## cubic CdTe (F-43m), in shear on (001) along [100], other stresses relaxed
DFT (r2SCAN) results
d(Cd–Te) of the most stretched bond at shear strain γ = 0%: 2.838 Å
d(Cd–Te) of the most stretched bond at shear strain γ = 1.4%: 2.840 Å
d(Cd–Te) of the most stretched bond at shear strain γ = 3.5%: 2.845 Å
d(Cd–Te) of the most stretched bond at shear strain γ = 7%: 2.854 Å
d(Cd–Te) of the most stretched bond at shear strain γ = 10.5%: 2.864 Å
d(Cd–Te) of the most stretched bond at shear strain γ = 14%: 2.876 Å